Calculated properties

Ni2VAl [Fm-3m, No. 225], r2SCAN structure by LAK + Boltzmann transport with a constant relaxation time (remark: the same calculation in r2SCAN missed its lab check on Hall coefficients for a constant mean free path; the lattice has imaginary phonons at 295 K in one or more functionals) => normal Hall coefficient at 295 K (low field, negative for n-type conduction) 1.23 ×10⁻¹⁰ m³/C
rhombohedral Ni3Se2 [R32, No. 155], r2SCAN structure by PBEsol + Boltzmann transport with a constant relaxation time (remark: the same calculation in r2SCAN missed its lab check on Hall coefficients for a constant mean free path) => weak-field ordinary Hall coefficient at 295 K with the magnetic field along the a axis -1.85 ×10⁻¹⁰ m³/C, ordinary Hall coefficient R0 in the low-field limit (T = 295 K, H ∥ c, negative for electrons) -1.06 ×10⁻¹⁰ m³/C, ordinary Hall coefficient R0 in the weak-field limit at 295 K, averaged over directions (negative for electron-like carriers) -1.59 ×10⁻¹⁰ m³/C
Na2Ca2Ta3O10 [I4/mmm, No. 139], r2SCAN structure by HSE06 + Boltzmann transport with a constant mean free path (remark: the same calculation in r2SCAN missed its lab check; the mean Hall coefficient's sign depends on the scattering that is assumed; may not be converged; so anisotropic that a polycrystal's value can lie far from the mean; numerically unsure, as it hardly conducts in one direction) => weak-field ordinary Hall coefficient at 295 K with the magnetic field along the a axis -38.2 ×10⁻¹⁰ m³/C, ordinary Hall coefficient R0 in the low-field limit (T = 295 K, H ∥ c, negative for electrons) -13.9 ×10⁻¹⁰ m³/C, ordinary Hall coefficient R0 in the weak-field limit at 295 K, averaged over directions (negative for electron-like carriers) -30.1 ×10⁻¹⁰ m³/C
B2 TiRh [Pm-3m, No. 221], r2SCAN structure by HSE06 + Boltzmann transport with a constant relaxation time (remark: the same calculation in r2SCAN missed its lab check on Hall coefficients for a constant mean free path; the lattice has imaginary phonons at 295 K in one or more functionals) => normal Hall coefficient at 295 K (low field, negative for n-type conduction) -0.406 ×10⁻¹⁰ m³/C
Li8Pb3 [R-3m], r2SCAN structure by HSE06 + Boltzmann transport with a constant mean free path (remark: the same calculation in r2SCAN missed its lab check; so anisotropic that a polycrystal's value can lie far from the mean) => weak-field ordinary Hall coefficient at 295 K with the magnetic field along the a axis -0.343 ×10⁻¹⁰ m³/C, ordinary Hall coefficient R0 in the low-field limit (T = 295 K, H ∥ c, negative for electrons) 3.23 ×10⁻¹⁰ m³/C, ordinary Hall coefficient R0 in the weak-field limit at 295 K, averaged over directions (negative for electron-like carriers) 0.847 ×10⁻¹⁰ m³/C
D019 ZrNi3 [P63/mmc, No. 194], r2SCAN structure by HSE06 + Boltzmann transport with a constant relaxation time (remark: the same calculation in r2SCAN missed its lab check on Hall coefficients for a constant mean free path; a component's sign depends on the scattering that is assumed; so anisotropic that a polycrystal's value can lie far from the mean) => weak-field ordinary Hall coefficient at 295 K with the magnetic field along the a axis 12.8 ×10⁻¹⁰ m³/C, ordinary Hall coefficient R0 in the low-field limit (T = 295 K, H ∥ c, negative for electrons) 38.9 ×10⁻¹⁰ m³/C, ordinary Hall coefficient R0 in the weak-field limit at 295 K, averaged over directions (negative for electron-like carriers) 21.5 ×10⁻¹⁰ m³/C
SrPd2P2 [I4/mmm], r2SCAN structure by r2SCAN + Boltzmann transport with a constant mean free path (remark: this method missed its lab check; the mean Hall coefficient's sign depends on the scattering that is assumed; the bands' parts of the mean Hall coefficient nearly cancel, so unequal scattering could change even its sign) => weak-field ordinary Hall coefficient at 295 K with the magnetic field along the a axis 0.175 ×10⁻¹⁰ m³/C, ordinary Hall coefficient R0 in the low-field limit (T = 295 K, H ∥ c, negative for electrons) 0.227 ×10⁻¹⁰ m³/C, ordinary Hall coefficient R0 in the weak-field limit at 295 K, averaged over directions (negative for electron-like carriers) 0.192 ×10⁻¹⁰ m³/C
Sc3OsC4 [Immm, No. 71], r2SCAN structure, axes a < b < c by r2SCAN + Boltzmann transport with a constant mean free path (remark: this method missed its lab check; the mean Hall coefficient's sign depends on the scattering that is assumed; the bands' parts of the mean Hall coefficient nearly cancel, so unequal scattering could change even its sign; so anisotropic that a polycrystal's value can lie far from the mean) => weak-field ordinary Hall coefficient at 295 K with the magnetic field along the a axis -1.05 ×10⁻¹⁰ m³/C, ordinary low-field Hall coefficient RH for B ∥ b at 295 K (negative for electrons) 1.95 ×10⁻¹⁰ m³/C, ordinary Hall coefficient R0 in the low-field limit (T = 295 K, H ∥ c, negative for electrons) -1.97 ×10⁻¹⁰ m³/C, ordinary Hall coefficient R0 in the weak-field limit at 295 K, averaged over directions (negative for electron-like carriers) -0.360 ×10⁻¹⁰ m³/C
YB2C2 [P4/mbm, No. 127], r2SCAN structure by LAK + Boltzmann transport with a constant mean free path (remark: the same calculation in r2SCAN missed its lab check) => weak-field ordinary Hall coefficient at 295 K with the magnetic field along the a axis -3.17 ×10⁻¹⁰ m³/C, ordinary Hall coefficient R0 in the low-field limit (T = 295 K, H ∥ c, negative for electrons) -1.59 ×10⁻¹⁰ m³/C, ordinary Hall coefficient R0 in the weak-field limit at 295 K, averaged over directions (negative for electron-like carriers) -2.64 ×10⁻¹⁰ m³/C
Zr2Ni12P7 [P-6, No. 174], r2SCAN structure by HSE06 + Boltzmann transport with a constant relaxation time (remark: the same calculation in r2SCAN missed its lab check on Hall coefficients for a constant mean free path; the mean Hall coefficient's sign depends on the scattering that is assumed; so anisotropic that a polycrystal's value can lie far from the mean) => weak-field ordinary Hall coefficient at 295 K with the magnetic field along the a axis 4.27 ×10⁻¹⁰ m³/C, ordinary Hall coefficient R0 in the low-field limit (T = 295 K, H ∥ c, negative for electrons) -7.39 ×10⁻¹⁰ m³/C, ordinary Hall coefficient R0 in the weak-field limit at 295 K, averaged over directions (negative for electron-like carriers) 0.382 ×10⁻¹⁰ m³/C
RbCu4S3 [P4/mmm], r2SCAN structure by HSE06 + Boltzmann transport with a constant relaxation time (remark: the same calculation in r2SCAN missed its lab check on Hall coefficients for a constant mean free path; so anisotropic that a polycrystal's value can lie far from the mean) => weak-field ordinary Hall coefficient at 295 K with the magnetic field along the a axis 7.28 ×10⁻¹⁰ m³/C, ordinary Hall coefficient R0 in the low-field limit (T = 295 K, H ∥ c, negative for electrons) 4.83 ×10⁻¹⁰ m³/C, ordinary Hall coefficient R0 in the weak-field limit at 295 K, averaged over directions (negative for electron-like carriers) 6.46 ×10⁻¹⁰ m³/C
Ba3Hg10In [Immm, No. 71], r2SCAN structure, axes a < b < c by HSE06 + Boltzmann transport with a constant relaxation time (remark: the same calculation in r2SCAN missed its lab check on Hall coefficients for a constant mean free path; a component's sign depends on the scattering that is assumed) => weak-field ordinary Hall coefficient at 295 K with the magnetic field along the a axis 1.49 ×10⁻¹⁰ m³/C, ordinary low-field Hall coefficient RH for B ∥ b at 295 K (negative for electrons) -0.052 ×10⁻¹⁰ m³/C, ordinary Hall coefficient R0 in the low-field limit (T = 295 K, H ∥ c, negative for electrons) -5.42 ×10⁻¹⁰ m³/C, ordinary Hall coefficient R0 in the weak-field limit at 295 K, averaged over directions (negative for electron-like carriers) -1.33 ×10⁻¹⁰ m³/C
LaZn2 [Imma, No. 74], r2SCAN structure, axes a < c < b by PBEsol + Boltzmann transport with a constant relaxation time (remark: the same calculation in r2SCAN missed its lab check on Hall coefficients for a constant mean free path) => weak-field ordinary Hall coefficient at 295 K with the magnetic field along the a axis -0.226 ×10⁻¹⁰ m³/C, ordinary low-field Hall coefficient RH for B ∥ b at 295 K (negative for electrons) -5.00 ×10⁻¹⁰ m³/C, ordinary Hall coefficient R0 in the low-field limit (T = 295 K, H ∥ c, negative for electrons) 2.33 ×10⁻¹⁰ m³/C, ordinary Hall coefficient R0 in the weak-field limit at 295 K, averaged over directions (negative for electron-like carriers) -0.966 ×10⁻¹⁰ m³/C
B2 RuAl, r2SCAN structure by LAK + Boltzmann transport with a constant mean free path (remark: the same calculation in r2SCAN missed its lab check) => normal Hall coefficient at 295 K (low field, negative for n-type conduction) 1.42 ×10⁻¹⁰ m³/C
Ta3B4 [Immm, No. 71], r2SCAN structure, axes a < b < c by HSE06 + Boltzmann transport with a constant mean free path (remark: the same calculation in r2SCAN missed its lab check; a component's sign depends on the scattering that is assumed) => weak-field ordinary Hall coefficient at 295 K with the magnetic field along the a axis -2.10 ×10⁻¹⁰ m³/C, ordinary low-field Hall coefficient RH for B ∥ b at 295 K (negative for electrons) 0.277 ×10⁻¹⁰ m³/C, ordinary Hall coefficient R0 in the low-field limit (T = 295 K, H ∥ c, negative for electrons) -1.57 ×10⁻¹⁰ m³/C, ordinary Hall coefficient R0 in the weak-field limit at 295 K, averaged over directions (negative for electron-like carriers) -1.13 ×10⁻¹⁰ m³/C
La4As3 [I-43d, No. 220], r2SCAN structure by r2SCAN + Boltzmann transport with a constant mean free path (remark: this method missed its lab check; without dispersion, so weakly bound layers or chains may lie too far apart; the mean Hall coefficient's sign depends on the scattering that is assumed; the bands' parts of the mean Hall coefficient nearly cancel, so unequal scattering could change even its sign) => normal Hall coefficient at 295 K (low field, negative for n-type conduction) -1.20 ×10⁻¹⁰ m³/C